Computed values

We ran WC on AlIr<sub>2</sub>Sc (space group Fm-3m) and found that its electronic DOS in a window of about ±0.2 eV centered on the Fermi energy is 0.073 states/eV per atom.
We ran r2SCANh on ordered Na<sub>0.25</sub>Li<sub>0.75</sub>AuBr<sub>2</sub> (space group R-3m) (-1.2% biaxial strain in the (0001) plane) and found that its computed VBM–CBM gap is 3.80 eV.
We ran PBEsol on ordered In<sub>0.2</sub>Al<sub>0.8</sub>P<sub>0.8</sub>As<sub>0.2</sub> (space group I-4) and found that its direction-averaged hole mass m<sub>h</sub> (harmonic mean) is 0.296 m_0, its arithmetic mean of the Voigt and Reuss shear moduli is 41.56 GPa, its Young's modulus (Voigt–Reuss–Hill average) is 106.2 GPa, its elastic constant C<sub>11</sub> is 126.3 GPa and its elastic constant C<sub>12</sub> is 51.43 GPa.
We ran r2SCAN on SnCaSb<sub>2</sub>O<sub>8</sub> (space group C2/m) (on the lattice of SrSnSb2O8) and found that its conduction-band effective mass is 0.36 m_0.
In experiments on N2 (solid) at ambient pressure, the refractive index is 1.22 (4 K). When N (space group C2/m) (at 1.5 GPa) is calculated with HSE06+BSE, the binding energy of the lowest Q = 0 exciton is 5.520 eV, the E<sub>opt</sub> (first bright exciton) is 7.537 eV and the refractive index at 589 nm including excitonic effects is 1.471.
We ran PET-MAD-S 1.6 (machine-learned potential) on ordered Hg<sub>0.25</sub>Zn<sub>0.75</sub>S<sub>0.75</sub>Te<sub>0.25</sub> (space group R3m) (-0.8% biaxial strain in the (0001) plane) and found that its strain energy is 0.911 meV/atom and its mean in-plane stress σ<sub>∥</sub> (positive = tensile) is -0.799 GPa.
When Al<sub>2</sub>Au<sub>6</sub>Ni<sub>3</sub>Ir (space group P3m1) is calculated with AM05 (remark: doubtful: it includes the strain energy of another functional's geometry), the ΔH<sub>f</sub> is -0.02 eV/atom.
When BiGa<sub>2</sub>Sr<sub>2</sub> (space group Cmmm) (+1% biaxial strain in the (001) plane) is calculated with HSE06, the computed VBM–CBM gap is 0.00 eV.
We ran PET-OMAD-S (machine-learned potential) on Mg<sub>6</sub>W (space group Fm-3m) and found that its arithmetic mean of the Voigt and Reuss shear moduli is 31.83 GPa, its Young's modulus (Voigt–Reuss–Hill average) is 79.95 GPa, its elastic constant C<sub>11</sub> is 79.13 GPa, its elastic constant C<sub>12</sub> is 42.26 GPa, its elastic constant C<sub>44</sub> is 45.89 GPa and its VRH Poisson's ratio is 0.256.
When CdN<sub>4</sub>H<sub>8</sub>Cl<sub>2</sub> (space group C2/m) is calculated with HSE06, the computed minimum vertical band gap is 5.999 eV and the median optical transition energy is 11.72 eV.
When CdCN<sub>2</sub> (cadmium cyanamide) (space group R-3m) (+1.2% shear strain between [11-20] and [0001]) is calculated with r2SCAN, the strain energy is 0.109 meV/atom and the τ is 0.123 GPa.
When Nb<sub>2</sub>Ta<sub>5</sub> (space group I4/mmm) (-1.5% biaxial strain in the (001) plane) is calculated with PBEsol, the strain energy is 7.137 meV/atom and the mean in-plane stress σ<sub>∥</sub> (positive = tensile) is -4.274 GPa.